Calculated properties

formula, system, method, remark, expansion (+) or contraction (−) of the 1–2 cation layer spacing relative to bulk (numbering starts at the face the polarization points toward) [%], expansion (+) or contraction (−) of the 2–3 cation layer spacing relative to bulk (numbering starts at the face the polarization points toward) [%], expansion (+) or contraction (−) of the 3–4 cation layer spacing relative to bulk (numbering starts at the face the polarization points toward) [%], expansion (+) or contraction (−) of the 4–5 cation layer spacing relative to bulk (numbering starts at the face the polarization points toward) [%]
"freestanding ZrO₂ membrane with (111) faces and 5 cation layers, derived from the polar oIII polymorph (Pca2_1)", "polar axis c, with 1 × (O added as a peroxide) on each face per 46 Å² cell", r²SCAN+rVV10, not checked against measurements; it may have no barrier to the lower form; only metastable, 1.3, 0.6, 0.7, 1.2